Calculated properties

formula, case, theory, remark, result
α-cristobalite SiO₂ (101) with silanol number α_OH = 4.9 nm⁻² (single silanols), "C atom (in a molecule with no bond to the surface; bonded to 2 H, N and C; one of 4 alike) of intact adsorbed SiH2(NEt2)2, coverage 0.61 × 10¹⁴ cm⁻²", PBEsol ΔSCF on r2SCAN+rVV10 geometries, "its lab check passed, but had no case like this", "C 1s core ionization energy (relative to the vacuum level of the surface with no adsorbate, calibrated using one experimental peak) 291.59 eV"
bare W(110), "C atom (in C4H12N2Sn; bonded to 3 H and N; one of 4 alike) of reacted Sn(NMe2)4 (split into C4H12N2Sn (on W) and 2 × C2H6N (on W)), coverage 0.88 per nm²", r2SCAN ΔSCF on r2SCAN+rVV10 geometries, "its lab check passed, but had no case like this; other products may be lower; the hole is probably overscreened in this small cell; a charge-transfer final state, so the main line may lie higher", carbon 1s electron binding energy below the Fermi level after calibration against a single experimental peak 286.13 eV
gaseous acetone, "C atom (bonded to O and 2 C), isolated molecule", PBEsol ΔSCF on r2SCAN+rVV10 geometries, -, "E_B(C 1s) (E_vac = 0, calibrated to one experimental line) 293.70 eV; C 1s BE shift from C with 4 bonded H neighbors in CH₄ vapor 2.86 eV"
"hydroxylated monoclinic HfO₂(1̄11) surface (2.3 terminal OH/nm², 2.3 bridging OH/nm²)", "C atom (bonded to 2 C and S) of intact adsorbed PhSH, coverage 0.76 × 10¹⁴ cm⁻²", HSE06 ΔSCF on r2SCAN+rVV10 geometries, "its lab check passed, but had no case like this", "C 1s core ionization energy (relative to the vacuum level of the surface with no adsorbate, calibrated using one experimental peak) 290.46 eV"
amorphous InGaZnO4 with 6.9 OH per nm², "C atom (in C5H8InO3; bonded to 3 H and C; one of 2 alike) of the adsorbed product of the step O-In(acac)2* + H2O → O-In(OH)(acac)* + Hacac (earlier: In(acac)3 binds at O-H and loses acac as Hacac), coverage 0.86 per nm²", PBEsol ΔSCF on r2SCAN+rVV10 geometries, "its lab check passed, but had no case like this; one small patch, and a learned potential made the glass; the surface is metastable, as it has a lower form; the product may have lower forms", "C 1s core ionization energy (relative to the vacuum level of the surface with no adsorbate, calibrated using one experimental peak) 289.67 eV"
2×1-reconstructed Si(100) slab with both atoms of every dimer singly F-terminated, "C atom (in C2H5; bonded to 2 H and C, and to Si of the surface) of reacted GaEt3 (split into C4H10FGa (with F from the slab, with no bond to the surface) and C2H5 (on Si)), coverage 0.85 × 10¹⁴ cm⁻²", PBEsol ΔSCF on r2SCAN+rVV10 geometries, "its lab check passed, but had no case like this; other products may be lower", "C 1s core ionization energy (relative to the vacuum level of the surface with no adsorbate, calibrated using one experimental peak) 290.08 eV"
Mo(110) (clean surface), "C atom (bonded to O and Co, and to 3 Mo of the surface; one of 2 alike) of intact adsorbed CoCp(CO)2, coverage 0.89 × 10¹⁴ cm⁻²", r2SCAN ΔSCF on r2SCAN+rVV10 geometries, "its lab check passed, but had no case like this", carbon 1s electron binding energy below the Fermi level after calibration against a single experimental peak 284.61 eV
"Ru(0001), with a full layer of H in fcc hollows", "C atom (bonded to 2 H, N and C) of intact adsorbed BuNH2, coverage 0.99 per nm²", RPBE ΔSCF on r2SCAN+rVV10 geometries, "its lab check passed, but had no case like this; the hole is probably overscreened in this small cell", carbon 1s electron binding energy below the Fermi level after calibration against a single experimental peak 285.87 eV